DFT results

At the r2SCAN ΔSCF on r2SCAN+rVV10 geometries level, a surface Ti atom (bonded to 5 N, and to N of the adsorbate; level with the adsorbate-free surface's top heavy atom; one of 2 alike) beside intact adsorbed Zr(NMe2)4 on bare TiN(100) surface (coverage 0.86 per nm²) (remark: its lab check passed, but had no case like this; its calibration, in a metal, may not carry over) shows a BE(Ti 2p3/2) relative to the Fermi edge with single-line experimental calibration of 454.91 eV.

According to r2SCAN ΔSCF on r2SCAN+rVV10 geometries, a surface Ti atom (bonded to 5 Si, and to Cl of the adsorbate; 0.1 Å above the adsorbate-free surface's top heavy atom) beside reacted HCl (split into Cl (on Ti) and H (on Si and Ti)) on clean (001) face of TiSi₂ in the C54 structure (coverage 0.64 per nm²) (remark: its lab check passed, but had no case like this; the thin slab distorts; the surface is metastable, as it has a lower form; includes a rearrangement of the slab; its calibration, in a metal, may not carry over; other products may be lower) has a BE(Ti 2p3/2) relative to the Fermi edge with single-line experimental calibration of 454.21 eV.